Simulation summary

Q: What does GAM give for Cu₂ZnSiO₄ (C2/m)?
A: The enthalpy of formation is -1.20 eV per atom.

Q: What does hybrid DFT (HSE06) give for Al2STe2 (Imm2)?
A: The enthalpy of formation is -0.74 eV per atom.